Calculated properties

## α-quartz SiO2 (P3221), Al on Si's site next to B on Si's site, charge -1, spin 1/2, about C1 symmetry, nucleus: O with 1 B at 1.44 Å and 1 Si at 1.59 Å, 2.35 Å from the atom with the most spin
PBEsol on HSE06 geometries results
remark: HSE06, which gave the structure, may spread the hole too far
¹⁷O A_iso: -0.99 MHz
anisotropic part b of the ¹⁷O hyperfine interaction (A∥ = a_iso + 2b): -14.1 MHz
nuclear quadrupole coupling constant of ¹⁷O: -5.49 MHz
Voronoi atomic spin population ρ: 0.086 electrons

## Ga1 In1 O4 Zn1 (No. 10), Zn_{Ga}, Ga and Zn ordered in rows, charge +1, spin 1, about Cs symmetry, nucleus: O with 1 Ga at 1.93 Å and 2 Zn at 2.05 to 2.08 Å, with the most spin, mean of 2 alike
hybrid DFT (HSE06) results
¹⁷O A_iso: -25.3 MHz
anisotropic part b of the ¹⁷O hyperfine interaction (A∥ = a_iso + 2b): -56.8 MHz
nuclear quadrupole coupling constant of ¹⁷O: -11.3 MHz
asymmetry parameter of the electric-field-gradient (EFG) tensor: 0.21
Voronoi atomic spin population ρ: 0.737 electrons
integrated s spin density inside the atomic PAW sphere: 0.012 electrons

## sinoite (Si₂N₂O), nearest-neighbor Al_{Si}–Hᵢ pair, charge -1, spin 1/2, about C1 symmetry, nucleus: O with 2 Si at 1.61 to 1.63 Å, 2.46 Å from the atom with the most spin
PBEsol on HSE06 geometries results
remark: this charge is never the stable one
¹⁷O A_iso: -15.3 MHz
anisotropic part b of the ¹⁷O hyperfine interaction (A∥ = a_iso + 2b): -3.68 MHz
nuclear quadrupole coupling constant of ¹⁷O: -5.05 MHz
Voronoi atomic spin population ρ: 0.023 electrons

## α-Al₂O₃ (No. 167), V_{Al}, charge -2, spin 1/2, about C1 symmetry, nucleus: O with 3 Al at 1.77 to 1.84 Å, 2.7 Å from the atom with the most spin
r2SCAN on HSE06 geometries results
remark: in a test radical the isotropic part was over 25% off the all-electron value
¹⁷O A_iso: -5.90 MHz
anisotropic part b of the ¹⁷O hyperfine interaction (A∥ = a_iso + 2b): -6.21 MHz

## monoclinic HfO2 (P21/c), interstitial N, charge 0, spin 1/2, about C1 symmetry, nucleus: O with 1 N at 1.39 Å and 3 Hf at 2.17 to 2.30 Å, 1.39 Å from the atom with the most spin
PBEsol on HSE06 geometries results
¹⁷O A_iso: -9.31 MHz
anisotropic part b of the ¹⁷O hyperfine interaction (A∥ = a_iso + 2b): -35.4 MHz
nuclear quadrupole coupling constant of ¹⁷O: -8.94 MHz
Voronoi atomic spin population ρ: 0.197 electrons

## Hf1 O4 Zr1 (No. 7), Ti_{Hf}, polar orthorhombic phase, Hf and Zr in alternate (001) planes, charge -2, spin 1, about C1 symmetry, nucleus: O with 2 Zr at 2.03 to 2.17 Å and 1 Hf at 2.10 Å, 3.59 Å from the atom with the most spin
r2SCAN on HSE06 geometries results
remark: in a test radical the isotropic part was over 25% off the all-electron value
¹⁷O A_iso: -3.06 MHz
anisotropic part b of the ¹⁷O hyperfine interaction (A∥ = a_iso + 2b): -0.76 MHz

## hafnon (HfSiO₄), nearest-neighbor N_{O}–Hᵢ pair, charge +1, spin 1/2, about C1 symmetry, nucleus: O with 1 Si at 1.64 Å and 2 Hf at 2.14 to 2.29 Å, 2.64 Å from the atom with the most spin
PBEsol on HSE06 geometries results
remark: this charge is never the stable one
¹⁷O A_iso: -10.4 MHz
anisotropic part b of the ¹⁷O hyperfine interaction (A∥ = a_iso + 2b): -5.26 MHz
nuclear quadrupole coupling constant of ¹⁷O: 3.16 MHz
Voronoi atomic spin population ρ: 0.033 electrons

## rutile (TiO₂), Cu_{Ti}, charge -1, spin 1, about D2h symmetry, nucleus: O with 2 Ti at 1.91 to 1.92 Å and 1 Cu at 1.99 Å, 1.99 Å from the atom with the most spin, mean of 2 alike
DD-PBE0 on HSE06 geometries results
¹⁷O A_iso: -30.7 MHz
anisotropic part b of the ¹⁷O hyperfine interaction (A∥ = a_iso + 2b): -9.39 MHz
nuclear quadrupole coupling constant of ¹⁷O: -4.04 MHz
Voronoi atomic spin population ρ: 0.114 electrons

## A-La₂O₃, Al_{La}, charge +1, spin 1/2, about Cs symmetry, nucleus: O with 1 Al at 1.80 Å and 3 La at 2.53 to 2.72 Å, 3.01 Å from the atom with the most spin, mean of 2 alike
hybrid DFT (HSE06) results
¹⁷O A_iso: -4.21 MHz
anisotropic part b of the ¹⁷O hyperfine interaction (A∥ = a_iso + 2b): -5.90 MHz
nuclear quadrupole coupling constant of ¹⁷O: -1.43 MHz
asymmetry parameter of the electric-field-gradient (EFG) tensor: 0.81
Voronoi atomic spin population ρ: 0.032 electrons
integrated s spin density inside the atomic PAW sphere: 0.001 electrons

## 4H-SiC, nearest-neighbor Cᵢ–Oᵢ pair, 4H polytype, charge +1, spin 1/2, about Cs symmetry, nucleus: O with 1 C at 1.46 Å and 2 Si at 1.67 to 1.74 Å, part of the defect, 2.18 Å from the atom with the most spin
hybrid DFT (HSE06) results
¹⁷O A_iso: 2.40 MHz
anisotropic part b of the ¹⁷O hyperfine interaction (A∥ = a_iso + 2b): -0.39 MHz
nuclear quadrupole coupling constant of ¹⁷O: 7.27 MHz
asymmetry parameter of the electric-field-gradient (EFG) tensor: 0.81
Voronoi atomic spin population ρ: 0.005 electrons
p-orbital spin population in the atom's PAW sphere: -0.001 electrons

## wurtzite ZnO (P63mc), vacancy of Zn next to interstitial H, charge +1, spin 1, about Cs symmetry, nucleus: O with 3 Zn at 1.93 Å and 1 H at 2.20 Å, 3.34 Å from the atom with the most spin
hybrid DFT (HSE06) results
¹⁷O A_iso: -6.00 MHz
anisotropic part b of the ¹⁷O hyperfine interaction (A∥ = a_iso + 2b): -4.10 MHz
nuclear quadrupole coupling constant of ¹⁷O: 1.31 MHz
asymmetry parameter of the electric-field-gradient (EFG) tensor: 0.02
Voronoi atomic spin population ρ: 0.060 electrons
integrated s spin density inside the atomic PAW sphere: 0.002 electrons

## monoclinic ZrO₂, Cu_{Zr}, charge +2, spin 3/2, about C1 symmetry, nucleus: O with 2 Zr at 2.08 to 2.11 Å and 1 O at 2.28 Å, 2.73 Å from the atom with the most spin
hybrid DFT (HSE06) results
remark: a lower, rearranged state exists; the ground state is unsure
¹⁷O A_iso: -15.8 MHz
anisotropic part b of the ¹⁷O hyperfine interaction (A∥ = a_iso + 2b): -37.6 MHz
nuclear quadrupole coupling constant of ¹⁷O: -12.0 MHz
asymmetry parameter of the electric-field-gradient (EFG) tensor: 0.27
Voronoi atomic spin population ρ: 0.733 electrons
integrated s spin density inside the atomic PAW sphere: 0.011 electrons

## tetragonal rutile SnO₂, N_{O}, charge +1, spin 1, about Cs symmetry, nucleus: O with 3 Sn at 2.07 to 2.08 Å, 2.73 Å from the atom with the most spin, mean of 2 alike
r2SCAN on HSE06 geometries results
remark: this charge is never the stable one; in a test radical the isotropic part was over 25% off the all-electron value
¹⁷O A_iso: -6.31 MHz
anisotropic part b of the ¹⁷O hyperfine interaction (A∥ = a_iso + 2b): -7.09 MHz

## β-Ga₂O₃, nearest-neighbor V_{Ga}–Hᵢ pair, charge -1, spin 1/2, on the Ga site with 4 O at a mean 1.84 Å, about Cs symmetry, nucleus: O with 4 Ga at 1.87 to 2.09 Å, 2.74 Å from the atom with the most spin, mean of 2 alike
DD-PBE0 on HSE06 geometries results
¹⁷O A_iso: -4.42 MHz
anisotropic part b of the ¹⁷O hyperfine interaction (A∥ = a_iso + 2b): -4.66 MHz
nuclear quadrupole coupling constant of ¹⁷O: -2.32 MHz
Voronoi atomic spin population ρ: 0.024 electrons